DFT results

An Au_i center in m-HfO2 (charge 0, spin 1/2, about C1 symmetry, nucleus: O with 3 Hf at 2.12 to 2.23 Å and 1 Au at 2.26 Å, 2.26 Å from the atom with the most spin) was studied in r2SCAN on HSE06 geometries (remark: this charge is never the stable one), where its quadrupole coupling eQVzz/h of ¹⁷O equals -2.80 MHz and its net spin on the atom (in its Voronoi cell) equals 0.186 electrons.
The P_Si–B_Si center in low quartz (SiO2) (charge +1, spin 1/2, about C1 symmetry, nucleus: O with 1 B at 1.39 Å and 1 Si at 1.61 Å, 2.45 Å from the atom with the most spin) was studied in r2SCAN on HSE06 geometries, where its quadrupole coupling eQVzz/h of ¹⁷O equals -5.96 MHz and its net spin on the atom (in its Voronoi cell) equals 0.051 electrons.